When monoclinic β-Ga2O3 (C2/m) with 1.67% of the Ga atoms replaced by W (6.3×10²⁰ cm⁻³) (uncharged dopants in a regular array, each next to 6 oxygen atoms, r2SCAN lattice as before doping, mirror-only site symmetry, SOC ignored) is calculated with LAK on r²SCAN geometries (remark: not checked against measurements; dopant states pin the Fermi level, so the carrier count is an estimate), the share of the conduction band edge on W is 5.4 % and the spin splitting of the conduction band edge (minority minus majority) is 0.011 eV. We ran HSE06 on r²SCAN geometries on W-substituted β-Ga2O3 (C2/m, W on Ga sites, W/(W+Ga) = 8.33 at.%, 3.2×10²¹ cm⁻³) (uncharged dopants in a regular array, each next to 6 oxygen atoms, r2SCAN lattice as before doping, mirror-only site symmetry, SOC ignored) (remark: not checked against measurements) and found that its share of the conduction band edge on W is 4.7 % and its spin splitting of the conduction band edge (minority minus majority) is 0.017 eV. We ran r2SCAN meta-GGA on W-doped InGaZnO4 (R3m, 11.1% of Zn sites substituted, 1.4×10²¹ cm⁻³) (crystalline, Ga and Zn in distinct layers, ordered neutral dopants, lattice constants fixed at pristine r2SCAN values, dopant site symmetry m, SOC neglected) (remark: not checked against measurements) and found that its share of the conduction band edge on W is 0.9 % and its spin splitting of the conduction band edge (minority minus majority) is 0.036 eV.